Calculations on the transition state for diffusion of N into the stepped Mo(321) surface (N coverage 1.8 × 10¹⁴ cm⁻², lowest-energy adsorption site ↔ lowest-energy subsurface site no deeper than 2.15 Å) with rev-vdW-DF2 yield a vibrational wavenumber of N in the frozen host (lower of two modes normal to the path) of 553 1/cm and a N vib. freq. (fixed host, higher of 2 modes ⊥ to path) of 665 1/cm.